Within TPSS, rock-salt ScN (+1.5% uniaxial strain along [001], other dimensions held) is found to have a mean density of states in a window of roughly ±0.2 eV centred on E$_{F}$ of 0.017 states/eV per atom.
orthorhombic TiVGe$_{4}$ (F222) (+3% uniaxial strain along [010], other dimensions held) was studied in LDA, where its mean density of states in a window of roughly ±0.2 eV centred on E$_{F}$ equals 0.493 states/eV per atom.